Calculated properties

With vdW-DF2, we obtain for Hf(OtBu)4 adsorbed on Mo(110), with half a layer of O in threefold hollows (2×1) (coverage 0.55 per nm², reacted: split into HfC12H27O3 (on O) and C4H9O (on Mo), 1 Hf-O bond opened) (remark: not checked against measurements; other products may be lower) an energy change on reactive adsorption of the gas-phase molecule (negative if exothermic) of -2.33 eV.
With rev-vdW-DF2//r²SCAN+rVV10, we obtain for Al(NMe2)3 adsorbed on Si(100)-(2×1), with one H on each dimer atom (coverage 0.85 per nm², reacted: AlC6H19N3 (with H from the surface, on Si)) (remark: not checked against measurements; counts from the monomer, though the vapour can be largely dimers; other products may be lower) an energy change on reactive adsorption of the gas-phase molecule (negative if exothermic) of -1.37 eV.
With r²SCAN+rVV10, we obtain for benzotriazole adsorbed on hydroxylated monoclinic ZrO2(-111), with 4.5 bridging OH per nm² (coverage 0.75 per nm², reacted: split into C6H4N3 (on Zr) and H (on O), 1 N-H bond opened) (remark: not checked against measurements; other products may be lower) an energy change on reactive adsorption of the gas-phase molecule (negative if exothermic) of -2.10 eV.
Calculations on the O2 molecule adsorbed on an amorphous Si2N2O surface bearing 1.7 NH2, 3.4 OH and 3.4 NH per square nanometer (coverage 0.85 per nm², reacted: split into O (on N) and O (on Si), 1 O-O bond opened) with r²SCAN+rVV10 (remark: not checked against measurements; one small patch, and a learned potential made the glass; the surface is metastable, as it has a lower form; other products may be lower) yield an energy change on reactive adsorption of the gas-phase molecule (negative if exothermic) of -0.35 eV.
With vdW-DF2, we obtain for SiH3(NMe2) adsorbed on bare TiN(111), ending in Ti (coverage 1.08 per nm², reacted: split into SiC2H6N (on Ti) and 3 × H (on Ti), 2 Si-H and 1 C-H bonds opened) (remark: the same calculation in r2SCAN+rVV10 missed its lab check; other products may be lower) an energy change on reactive adsorption of the gas-phase molecule (negative if exothermic) of -5.28 eV.
Calculations on F2 on mono-H-terminated Ge(100)-(2×1), both dimer atoms carrying one H each (coverage 0.78 per nm², reacted: split into HF (with H from the surface, unbound) and F (on Ge), 1 F-F bond opened) with ωB97M-V//r²SCAN+rVV10 (remark: not checked against measurements) yield an energy change on reactive adsorption of the gas-phase molecule (negative if exothermic) of -6.60 eV.
Calculations on SnCl4/RuAl(110), clean surface (coverage 1.00 per nm², reacted: split into SnCl2 (on Ru) and 2 × Cl (on Al and Ru), 2 Sn-Cl bonds opened) with r²SCAN+rVV10 (remark: this method missed its lab check; other products may be lower) yield an energy change on reactive adsorption of the gas-phase molecule (negative if exothermic) of -4.70 eV.
Calculations on NH adsorbed on hydroxylated anatase TiO2(001) with 4.7 × 10¹⁴ terminal OH per cm² (coverage 0.78 per nm², reacted: NH2 (with H from the surface, on O)) with rev-vdW-DF2//r²SCAN+rVV10 (remark: not checked against measurements; the real surface's reconstruction is left out; other products may be lower) yield an energy change on reactive adsorption of the gas-phase molecule (negative if exothermic) of -2.41 eV.
With HSE06-D3//r²SCAN+rVV10, we obtain for hexafluorobutadiene adsorbed on amorphous Si3N4 with 4.3 NH2 and 4.3 NH per nm² (coverage 0.86 per nm², reacted: split into C4F5 (on N) and F (on Si), 1 C-F bond opened) (remark: not checked against measurements; one small patch, and a learned potential made the glass; the surface is metastable, as it has a lower form; other products may be lower) an energy change on reactive adsorption of the gas-phase molecule (negative if exothermic) of -2.46 eV.
With HSE06-D3//r²SCAN+rVV10, we obtain for BuPO3H2 adsorbed on dried amorphous SiO2, with strained, exposed Si and 1.4 free OH per nm² (coverage 0.69 per nm², reacted: split into C4H10PO3 (on Si) and H (on O), 1 O-H bond opened) (remark: the same calculation in r2SCAN+rVV10 missed its lab check; one small patch, and a learned potential made the glass; the surface is metastable, as it has a lower form; other products may be lower) an energy change on reactive adsorption of the gas-phase molecule (negative if exothermic) of -3.61 eV.
Calculations on HF adsorbed on amorphous HfO2 with 6.7 F per nm² (coverage 0.84 per nm², reacted: split into F (on Hf) and H (on O), 1 F-H bond opened) with HSE06-D3//r²SCAN+rVV10 (remark: not checked against measurements; one small patch, and a learned potential made the glass; the surface is metastable, as it has a lower form; other products may be lower) yield an energy change on reactive adsorption of the gas-phase molecule (negative if exothermic) of -1.44 eV.
Calculations on MoO2Cl2 adsorbed on bare bixbyite-structured In2O3(111) (coverage 0.56 per nm², reacted: split into MoO2Cl (on In and O) and Cl (on In), 1 Mo-Cl bond opened) with ωB97M-V//r²SCAN+rVV10 (remark: not checked against measurements; other products may be lower) yield an energy change on reactive adsorption of the gas-phase molecule (negative if exothermic) of -3.68 eV.